Calculated properties

Q: What does ωB97X-D3(BJ) give for the reactant complex of the gas-phase oxidative addition Cu(hfac) + H2O → CuH(hfac)(OH) (singlet; hfac: hexafluoroacetylacetonate)?
A: The entropy difference ΔS vs. free reactants (298 K, 1 bar) is -123.2 J/(mol K) and the total Hirshfeld charge of the reactant 1 fragment is -0.17 e.

Task: estimate the PBE0-D3(BJ)//ωB97X-D3(BJ) result for the gas-phase dissociative ionization e⁻ + S(NHMe)(NEtMe) → S(NEtMe)⁺ + NHMe + 2 e⁻ (remark: not checked against measurements).
Answer: thermochemical threshold Eth(0 K) 9.82 eV

Q: What does PBE0-D3(BJ)/SMD//B3LYP-D4 give for the aqueous cleavage of the Si-P bond of SiF3-PH2 (a cluster model of phosphorus-doped silicon) by HF (3 extra explicit H2O, [etchant] = 1 M, associative pathway) (remark: this method missed its lab check)?
A: The ΔG of the reactant complex vs. separated reactants (25 °C) is 37.2 kJ mol⁻¹, the ΔG‡(TS1) relative to separated reactants (Si–F formation + 2 H transfers, 25 °C) is 38.0 kJ mol⁻¹, the G(first intermediate, adduct) − G(separated reactants) at 25 °C is 6.4 kJ mol⁻¹, the free energy of the second transition state (2 hydrogen transfers) with respect to the isolated reactants at 25 °C is 28.7 kJ mol⁻¹, the relative free energy at 25 °C of the adduct formed as the second intermediate, with the sum of the isolated reactants set to zero is -13.3 kJ mol⁻¹ and the Gibbs energy of the third activated complex (Si-O bond forming) minus the summed Gibbs energies of the individual reactants at 25 °C is -2.3 kJ mol⁻¹.

Task: estimate the r2SCAN on HSE06 geometries result for B_Si–Si_N in beta-trisilicon tetranitride (charge +1, spin 1/2, on the N site with 3 Si at a mean 1.73 Å, about C1 symmetry, nucleus: Si with 4 N at 1.72 to 1.75 Å, 4.04 Å from the atom with the most spin) (remark: the isotropic part lacks core polarization).
Answer: ²⁹Si a_iso -21.1 MHz and A_dip(²⁹Si) (A∥ = A_iso + 2A_dip) -2.12 MHz

Task: estimate the TASK result for an N vacancy with added H near the interface of SiO2 on the polar faces of GaN (1.3 Å into the GaN from interface 1, the Ga face, (0001), of GaN against SiO2) (remark: one site in one model; shallow levels aren't counted; the passivant doesn't stay bonded at the defect; includes a wider rearrangement of the stack; its depth differs with its charge).
Answer: equilibrium charge state with EF = E_VBM of GaN 4 e and stable charge state at the CBM of GaN 0.00 e

Q: What does DFT (r2SCAN) give for an O atom (bonded to 2 In and 2 Zn; 2.59 Å from the defect) at interstitial H (charge -1; as H on metal; nearest metals Zn at 1.7 Å, Zn at 1.7 Å, Zn at 2.1 Å, In at 3.4 Å and Zn at 3.5 Å) in amorphous InZnO_x (In/Zn = 1/1) (remark: such values missed their lab check; a learned potential made the glass; usually not the lowest form at this charge; includes a lasting rearrangement of the glass)?
A: The ¹⁷O quadrupolar coupling constant C_Q is -3.33 MHz and the asymmetry ηQ of the quadrupole coupling tensor is 0.19.

Task: estimate the LAK on r2SCAN geometries result for a Ga atom (bonded to 4 O at 1.82 to 1.90 Å) in amorphous oxide with a metal composition of In:Ga:Zn = 10:1:1 (quenched sample no. 5, free of defects) (remark: such values missed their lab check; a learned potential made the glass).
Answer: gallium-71 quadrupolar coupling C_Q 19.1 MHz

Task: estimate the DFT (r2SCAN) result for an O atom (bonded to 2 Ga and 1 Zn; 3.39 Å from the defect) at interstitial H (charge -1; as a hydroxyl; nearest metals Zn at 2.5 Å, Zn at 2.6 Å, Zn at 3.0 Å, Ga at 3.0 Å and Zn at 3.2 Å) in amorphous GaZnO_x (Ga/Zn = 1/1) (remark: not checked against measurements; a learned potential made the glass; metals trap two of the electrons; without the cell's charged background, about 0.2 eV higher per unit of positive charge; with the core hole its sign may differ).
Answer: initial-state chemical shift of the O 1s binding energy from its mean in the defect-free film -0.24 eV and defect-induced initial-state shift in the O 1s binding energy of the same atom 0.10 eV

Q: What does DFT (r2SCAN) give for an Mo atom inserted into amorphous Al2SiO5 (q = +2, ensemble mean over amorphous models, lowest-energy site in each) (remark: this method missed its lab check; a learned potential made the glass)?
A: The dNN of Mo is 2.12 Å.

Task: estimate the RPBE//rev-vdW-DF2 result for *CHNCH → *CHNC + *H over Pt(111).
Answer: ETS − EIS, with the adsorbed reactant as initial state 0.99 eV

Task: estimate the r2SCAN+rVV10//rev-vdW-DF2 result for the surface reaction cyclo[CH(CH3)CH2CH2CH2CH2]* -> cyclo[C(CH3)CH2CH2CH2CH2]* + H* on Si-terminated ZrSi2(021) (cell setting with c < a < b) (remark: the same calculation in rev-vdW-DF2 missed its lab check).
Answer: ETS − EIS, with the adsorbed reactant as initial state 1.01 eV and energy of the activated complex relative to the reactant in the gas phase 0.52 eV

Task: estimate the hybrid DFT (HSE06) result for Sr on Al's site in AlSb (F-43m) (with the pure elements as reservoirs) (remark: not converged with the cell's size; not checked against measurements).
Answer: energy of formation for net charge +1 with the electron chemical potential at the VBM 1.00 eV

Task: estimate the r2SCAN+rVV10 result for an O atom (in C4H10AlO; bonded to C and Al) of reacted AlMe2(OiPr) (split into C4H10AlClO (with Cl from the slab, with no bond to the surface) and CH3 (on Si)) on chlorine-passivated Si(111) surface with one Cl per outermost Si atom (at a coverage of 0.87/nm²) (remark: other products may be lower).
Answer: d_O-C 1.42 Å, d_O-Al 1.67 Å and height above the topmost non-hydrogen atom of the adsorbate-free surface 2.9 Å

Task: estimate the DD-r2SCAN result for Hf on Ga's site next to interstitial O in β-Ga2O3 (C2/m) (in its lowest form at each charge) (remark: the pair may not be bound; not checked against measurements).
Answer: (+2/+1) charge transition level above the VBM 1.52 eV, ∂(ε(+2/+1) − E_VBM)/∂P -5 meV/GPa and ∂(E_CBM − ε(+2/+1))/∂P 50 meV/GPa

Q: What does DFT (r2SCAN) give for cleavage through a sheet of As on Cu sites in the (100) plane of copper (Fm-3m) (1 As per 4 primitive in-plane unit cells (planar density 3.92 × 10¹⁴ cm⁻²), electrically neutral cell, fracture plane between layers initially 1.79 Å apart)?
A: The rigid decohesion energy at an opening of 2.2 Å is 2.521 J/m2 and the unrelaxed cleavage energy at full separation is 2.800 J/m2.

Q: What does LC-ωPBE-D3(BJ)/SMD//B3LYP-D4 with no outer waters give for the aqueous conversion of [Ce(C3H2O4)3(H2O)2]³⁻ (distorted square antiprismatic, doublet, ligand bound by 6 carboxyl O) to [Ce(C3H2O4)3(H2O)]³⁻ (capped trigonal prismatic, doublet, ligand bound by 6 carboxyl O) (balanced by liquid water; ligand, in any protonation state: malonate) (remark: not checked against measurements)?
A: The ΔG⦵ at 25 °C is -4.3 kJ mol⁻¹.

Q: What does r2SCAN ΔSCF give for Mg_Zr–Nb_Zr in monoclinic zirconium(IV) oxide (P21/c) (charge -1, atom: O with 1 Nb at 1.85 Å, 1 Mg at 2.11 Å and 1 Zr at 2.22 Å, 1.9 Å from the defect) (remark: such values missed their lab check)?
A: The O 1s XPS chemical shift vs. the equivalent site in the defect-free crystal is 0.18 eV, the O 1s core-level shift with respect to the site-averaged pristine bulk value is -0.04 eV, the initial-state contribution to the O 1s core-level shift relative to the same site in the perfect crystal is 0.36 eV and the final-state contribution to the O 1s core-level shift relative to the same site in the perfect crystal is -0.18 eV.

Task: estimate the harmonic transition-state theory on rev-vdW-DF2 result for the reaction AlH3(N(CH3)3)* → AlH2(N(CH3)3)* + H* on Mo(110) precovered with 5.3 I per nm² (1.12 nm² cell) (remark: this method missed its lab check on clean surfaces' barriers; may be too fast, as any rise to the separated fragments isn't counted).
Answer: log10 γ (reaction probability per gas-phase collision with the surface, no blocking by the layer, 300 °C) 0.0

Q: What does one-shot HSE06 on r2SCAN+rVV10 orbitals and geometries give for an unsupported (110) slab of rutile TiO2 (space group P42/mnm) containing 6 cation layers (2×1 cell, bare, 1 Ce_Ti per 38 Å² cell, dopants in the second cation layer) (remark: the same calculation in r2SCAN+rVV10 missed its lab check)?
A: The E(Ce at site) − E(Ce at mid-film), negative if favorable is -0.085 eV per Ce.

Q: What does r2SCAN with HSE06 band edges + a polaron self-interaction correction give for Li on Si's site in ZrSiO4 (I41/amd) (in the growth that favours it most, with chemical potentials relative to the elements of -3 eV for Li and -7.11 eV for Si) (remark: not checked against measurements)?
A: The energy of formation for net charge -2 with the electron chemical potential at the VBM is 9.53 eV.

Task: estimate the DFT (r2SCAN) result for an O atom (neighbours In at 2.04 Å (which has 6 O), In at 2.07 Å (5 O), In at 2.12 Å (6 O); 2.58 Å from the defect) at an O vacancy (charge 0; the missing O was bonded to 3 In and 1 Ga; nearest metals Ga at 1.6 Å, In at 2.0 Å, In at 2.6 Å, In at 2.6 Å and In at 3.6 Å) in amorphous In-Ga-Zn oxide (In:Ga:Zn = 3:2:1) (remark: such values missed their lab check; a learned potential made the glass).
Answer: ¹⁷O quadrupolar coupling constant C_Q 5.04 MHz and asymmetry ηQ of the quadrupole coupling tensor 0.12

Q: What does hybrid DFT (HSE06) give for the point defect Ru_i in Al4Sb3As (P-43m) (alloy with ordered site occupancies) (remark: a lower state may be missing; a charge may not be stable; this method missed its lab check)?
A: The upper limit of the stable charge-state range is 2 e.

Q: What does hybrid DFT (HSE06) give for wurtzite AlN with Ga on 4.17% of the cation sites and Gd on 4.17% of the cation sites (stress-free, one quasi-random Al44Ga2Gd2N48 cell) (remark: the same calculation in r2SCAN+rVV10 missed its lab check)?
A: The optical dielectric constant normal to the c-axis is 4.31 and the ε∞ (E ∥ c) is 4.47.

Q: What does ωB97X-D3(BJ) give for gaseous Hf(CF3)(NMe2)3⁺ (doublet, rearranged, cation of: tris(dimethylamido)(trifluoromethyl)hafnium)?
A: The shortest Hf–C distance is 2.243 Å and the shortest Hf–N distance is 1.979 Å.